DFT results

amorphous Hf2Si2O5N2 network, reaction Si-N + H2O → Si-OH + H-N of one molecule with one Si-N bond, for one typical Si–N bond of length 1.7 Å, Si bound to 2 O and 2 N, departing N bound to 3 Si, Si–N–Si angles of 122° and 123° to this bond by transition-state theory on r²SCAN+rVV10 (remark: not checked against measurements; a learned potential made the glass; other bonds change too; may be several orders of magnitude too high; the search is unsure in glasses with a metal; the highest of 2 saddles; rough, as the saddle's unstable mode wasn't resolved; the attacked bond doesn't fully break; a higher saddle may lie on the way; no tunnelling or back reaction) -> common logarithm of the rate per bond in s⁻¹ at sorption equilibrium with 1 bar of gas at 25 °C -33.6